Simulation summary

crystal, symmetry, case, theory, remark, ¹⁷O principal hyperfine coupling constant (smallest in magnitude) [MHz], intermediate-magnitude principal value of the ¹⁷O hyperfine tensor [MHz], oxygen-17 hyperfine interaction tensor eigenvalue farthest from zero [MHz], core spin-polarisation contribution to A_iso(¹⁷O) [MHz]
m-zirconia, -, "Ca–C defect pair (Ca_Zr–C_O), charge -1, spin 1/2, on the O site with 3 Zr at a mean 2.09 Å, about C1 symmetry, nucleus: O with 3 Zr at 2.06 to 2.10 Å, 2.77 Å from the atom with the most spin", HSE06 hybrid DFT, -, -8.37, -8.47, -21.6, 3.39
ferroelectric orthorhombic hafnium oxide, -, "Y–F defect pair (Y_Hf–F_O), charge +1, spin 1/2, on the O site with 3 Hf at a mean 2.10 Å, about C1 symmetry, nucleus: O with 3 Hf at 2.09 to 2.17 Å, 2.7 Å from the atom with the most spin", HSE06 hybrid DFT, the electron may be partly the host's own, 0.23, 0.49, -22.3, 6.28
HfZrO4, Pc, "Ga on Hf's site next to interstitial H, polar orthorhombic phase, Hf and Zr in alternate (001) planes, charge -1, spin 1/2, about C1 symmetry, nucleus: O with 1 Ga at 1.87 Å, 1 Hf at 2.08 Å and 1 Zr at 2.13 Å, 1.87 Å from the atom with the most spin", HSE06 hybrid DFT, this charge is never the stable one, -48.8, -48.9, -75.4, 6.47
alpha-alumina, No. 167, "La–C defect pair (La_Al–C_Al), charge +2, spin 1/2, about C1 symmetry, nucleus: O with 2 Al at 1.83 to 1.85 Å, 1 O at 2.08 Å and 1 La at 2.14 Å, with the most spin", HSE06 hybrid DFT, -, -10.4, -11.1, -266, 71.1
anatase TiO2, I41/amd, "N on O's site next to N on O's site, charge -1, spin 1/2, about C1 symmetry, nucleus: O with 3 Ti at 1.92 to 2.00 Å, 2.53 Å from the atom with the most spin", HSE06 hybrid DFT, this charge is never the stable one, -0.31, 1.32, -6.04, 2.07
monoclinic gallium oxide, -, "vacancy–Be defect pair (Vac_Ga–Be_Ga), charge -1, spin 1/2, on the Ga site with 4 O at a mean 1.84 Å and the Ga site with 6 O at a mean 2.00 Å, about C1 symmetry, nucleus: O with 1 O at 1.30 Å and 1 Ga at 1.97 Å, 1.3 Å from the atom with the most spin", HSE06 hybrid DFT, this charge is never the stable one; the ground state is unsure, 31.8, 36.9, -202, 65.2